DFT results

- reaction CH3* + O* → CH2* + OH* on the Mo(111) surface: optB88-vdW//rev-vdW-DF2 (remark: the same calculation in rev-vdW-DF2 missed its lab check) transition-state energy relative to the separately adsorbed reactants 1.12 eV
- reaction Ru(dmbd)* + O* → Ru* + CH3C(CH2)C(CH2)(CH3)O* on Ru(10-11), dmbd: 2,3-dimethylbutadiene: optB88-vdW//rev-vdW-DF2 (remark: the same calculation in rev-vdW-DF2 missed its lab check; the saddle is only one stage's, and another may be higher; DFT didn't follow the whole path) transition-state energy relative to the separately adsorbed reactants 2.65 eV
- CH3C(O)CHC(O)CH3(a) + O(a) → CH3C(O)CC(CH3)O(a) + OH(a) on the Ir(211) slab, acac: acetylacetonate: r2SCAN+rVV10//rev-vdW-DF2 (remark: the same calculation in rev-vdW-DF2 missed its lab check; a much lower path may exist) transition-state energy relative to the separately adsorbed reactants 2.01 eV
- reaction RhCl3* + B* → RhCl2* + BCl* on the Rh(111) surface: optB88-vdW//rev-vdW-DF2 (remark: the same calculation in rev-vdW-DF2 missed its lab check) transition-state energy relative to the separately adsorbed reactants 0.46 eV